First-principles data

Sr8Sb5S (#82) by r2SCAN+rVV10 → elastic constant (C16) -5.7 GPa
K2PdS8O26 (#2) by DFT-r2SCAN → elastic constant (C44) 3.1 GPa, elastic constant (C55) 11.3 GPa, elastic constant (C66) 5.1 GPa, elastic constant (C14) 1.9 GPa, elastic constant (C15) -2.8 GPa, elastic constant (C16) -2.3 GPa
AgMn(PO4)2 (#12) by r2SCAN+U (remark: elastically unstable) → elastic constant (C44) -35.3 GPa, elastic constant (C55) 79.4 GPa, elastic constant (C66) 46.2 GPa, elastic constant (C15) 43.0 GPa, elastic constant (C25) 23.7 GPa, elastic constant (C35) 25.8 GPa
MnRhPt2 (#123) by DFT-r2SCAN → elastic constant (C11) 327 GPa, elastic constant (C12) 186 GPa, elastic constant (C13) 165 GPa, elastic constant (C33) 329 GPa, elastic constant (C44) 130 GPa, elastic constant (C66) 150 GPa
Li5V(PO4)2F2 (P21/c) by r2SCAN+U → elastic constant (C46) 0.6 GPa
La3AgAu2 (#123) by DFT-r2SCAN → elastic constant (C11) 88.3 GPa, elastic constant (C12) 54.3 GPa, elastic constant (C13) 54.3 GPa, elastic constant (C33) 84.4 GPa, elastic constant (C44) 20.1 GPa, elastic constant (C66) 21.0 GPa
C18H14F4N2O2 (#2) by r2SCAN+rVV10 → elastic constant (C45) 5.0 GPa, elastic constant (C46) -10.9 GPa, elastic constant (C56) -7.9 GPa
TiTa3Al2C2 (#156) by DFT-r2SCAN → elastic constant (C11) 357 GPa, elastic constant (C12) 117 GPa, elastic constant (C13) 112 GPa, elastic constant (C33) 333 GPa, elastic constant (C44) 152 GPa, elastic constant (C14) 4.5 GPa
Cu3Se4 (#12) by DFT-r2SCAN → elastic constant (C46) 2.7 GPa
Sc3PtAl3Si2 (#189) by DFT-r2SCAN → elastic constant (C11) 204 GPa, elastic constant (C12) 68.6 GPa, elastic constant (C13) 77.3 GPa, elastic constant (C33) 222 GPa, elastic constant (C44) 103 GPa
La2IrGe2 (#12) by DFT-r2SCAN → elastic constant (C44) 33.6 GPa, elastic constant (C55) 24.5 GPa, elastic constant (C66) 33.1 GPa, elastic constant (C15) -2.7 GPa, elastic constant (C25) 12.9 GPa, elastic constant (C35) 14.0 GPa
Ba2NdSbO6 (#225) by DFT-r2SCAN → elastic constant (C11) 278 GPa, elastic constant (C12) 66.7 GPa, elastic constant (C44) 52.5 GPa
Sc2Rh4Ir2B (#139) by DFT-r2SCAN → elastic constant (C11) 382 GPa, elastic constant (C12) 141 GPa, elastic constant (C13) 167 GPa, elastic constant (C33) 380 GPa, elastic constant (C44) 127 GPa, elastic constant (C66) 98.3 GPa
NiAu5 (#12) by DFT-r2SCAN → elastic constant (C11) 179 GPa, elastic constant (C12) 143 GPa, elastic constant (C13) 131 GPa, elastic constant (C22) 182 GPa, elastic constant (C23) 147 GPa, elastic constant (C33) 182 GPa
Pt3AgP (#12) by DFT-r2SCAN → elastic constant (C46) 6.1 GPa
NiScO(BO3) (Pmc21) by r2SCAN+U → elastic constant (C44) 95.2 GPa, elastic constant (C55) 48.0 GPa, elastic constant (C66) 45.3 GPa
monoclinic NiP2 (C2/c) by DFT-r2SCAN → elastic constant (C46) -40.0 GPa
HfZr3Zn2 (#123) by DFT-r2SCAN → elastic constant (C11) 159 GPa, elastic constant (C12) 60.3 GPa, elastic constant (C13) 100 GPa, elastic constant (C33) 117 GPa, elastic constant (C44) 78.7 GPa, elastic constant (C66) 44.8 GPa
SrSnO2 (#59) by r2SCAN+rVV10 (remark: elastically unstable) → elastic constant (C11) 72.2 GPa, elastic constant (C12) 36.5 GPa, elastic constant (C13) 10.6 GPa, elastic constant (C22) 137 GPa, elastic constant (C23) 13.9 GPa, elastic constant (C33) 48.0 GPa
RhSnS3 (P21/m) by r2SCAN+rVV10 → elastic constant (C46) 1.9 GPa
C4H7LiO6 (#14) by r2SCAN+rVV10 → elastic constant (C46) 0.2 GPa
Y2Pd3Au2 (#12) by DFT-r2SCAN → elastic constant (C11) 177 GPa, elastic constant (C12) 99.6 GPa, elastic constant (C13) 83.9 GPa, elastic constant (C22) 158 GPa, elastic constant (C23) 109 GPa, elastic constant (C33) 141 GPa
C12H14N4 (#2) by r2SCAN+rVV10 → elastic constant (C45) 4.2 GPa, elastic constant (C46) 3.1 GPa, elastic constant (C56) 6.2 GPa
Pd3CuGa (Cmcm) by DFT-r2SCAN → elastic constant (C44) 90.3 GPa, elastic constant (C55) 45.1 GPa, elastic constant (C66) 89.4 GPa
KVP2O7 (#14) by r2SCAN+U → elastic constant (C44) 27.8 GPa, elastic constant (C55) 33.4 GPa, elastic constant (C66) 68.7 GPa, elastic constant (C15) 1.3 GPa, elastic constant (C25) 6.5 GPa, elastic constant (C35) -6.0 GPa
La8Ag2Al (#12) by DFT-r2SCAN → elastic constant (C46) -2.3 GPa
SrAg4Ge2 (#65) by DFT-r2SCAN → elastic constant (C44) 40.8 GPa, elastic constant (C55) 22.2 GPa, elastic constant (C66) 35.6 GPa
Bi2NiZrO6 (#14) by r2SCAN+U → elastic constant (C44) 80.3 GPa, elastic constant (C55) 72.8 GPa, elastic constant (C66) 55.0 GPa, elastic constant (C15) 3.3 GPa, elastic constant (C25) 3.8 GPa, elastic constant (C35) -1.9 GPa
Mg3SeS2 (#9) by DFT-r2SCAN → elastic constant (C46) -9.0 GPa
C17H14N2O (#2) by r2SCAN+rVV10 → elastic constant (C45) -0.1 GPa, elastic constant (C46) 1.1 GPa, elastic constant (C56) -1.4 GPa
Al19CrO30 (#1) by r2SCAN+U → elastic constant (C44) 152 GPa, elastic constant (C55) 152 GPa, elastic constant (C66) 162 GPa, elastic constant (C14) 27.7 GPa, elastic constant (C15) 1.6 GPa, elastic constant (C16) -3.7 GPa
Er2Ni21B6 (#225) by DFT-r2SCAN → elastic constant (C11) 327 GPa, elastic constant (C12) 168 GPa, elastic constant (C44) 90.2 GPa